r2SCAN+rVV10 run on AlN(10-10) surface with every topmost Al capped by one NH2 and every topmost N by one H, surface N atom (bonded to 2 H and Al, and to Mg of the adsorbate; donating an H bond to N; level with the adsorbate-free surface's top heavy atom) beside the adsorbed product of the step N-H* + MgCp2 → N-Mg(C5H5)* + CpH, coverage 1.08 per nm² (remark: the product may have lower forms) finished: shortest N–H bond = 1.01 angstrom, longest N–H bond = 1.03 angstrom, d(N–Al) = 1.86 angstrom, interatomic distance of the N-Mg bond (substrate to adsorbate) = 2.05 angstrom, H-bond distance between its own H and the accepting N atom = 2.06 angstrom
r2SCAN+rVV10 run on bare Ta(110), N atom (in NH2; bonded to 2 H, and to 3 Ta of the surface) of the adsorbed product of the step NH3 → NH2* + H* (NH3 dissociates at a bond to H), coverage 0.81 per nm² (remark: the product may have lower forms) finished: shortest N–H bond = 1.02 angstrom, longest N–H bond = 1.04 angstrom, length of the shortest bond from nitrogen to surface tantalum = 2.20 angstrom, maximum bond length r_max(N–Ta_surf) = 2.45 angstrom, height h above the top non-H atom of the adsorbate-free slab = 1.5 angstrom
r2SCAN+rVV10 run on hydroxylated hexagonal La2O3(0001), with 10.0 OH per nm², N atom (bonded to 2 H and C, and to La of the surface; donating 2 H bonds to O) of intact adsorbed aniline, coverage 0.83 per nm² (remark: one of several forms of this termination; the surface is metastable, as it has a lower form; a bond of the surface opens) finished: shortest N–H bond = 1.02 angstrom, longest N–H bond = 1.03 angstrom, d(N–C) = 1.38 angstrom, nitrogen–lanthanum bond distance to the surface = 2.85 angstrom, minimum d(H···A) for hydrogen bonds donated to O = 1.85 angstrom, height h above the top non-H atom of the adsorbate-free slab = 0.9 angstrom